DFT results

Calculations on Au(111) on MgB<sub>2</sub>(10−11) with r2SCAN+rVV10 yield a spacing of 2.06 Å. With r2SCAN+rVV10, we obtain for Al(111) on BaF<sub>2</sub>(110) a spacing of 2.18 Å. Calculations on Ag(111) on Sr<sub>2</sub>TiO<sub>4</sub>(001) with r2SCAN+rVV10 yield a spacing of 2.72 Å. With r2SCAN+rVV10, we obtain for Sn(100) on corundum-structured Ga<sub>2</sub>O<sub>3</sub>(0001) a spacing of 2.45 Å. With r2SCAN+rVV10, we obtain for Zn(0001) on Pb-terminated PbTiO<sub>3</sub>(100) a spacing of 2.81 Å. Calculations on Rh(001) on LaInO3(100) (orthorhombic perovskite structure) with r2SCAN+rVV10 yield a spacing of 1.51 Å. With r2SCAN+rVV10, we obtain for Ni(111) on Y<sub>2</sub>O<sub>3</sub>(110) a spacing of 2.21 Å. Calculations on Sn(100) on YAlO3(001) (orthorhombic perovskite structure) with r2SCAN+rVV10 yield a spacing of 2.21 Å.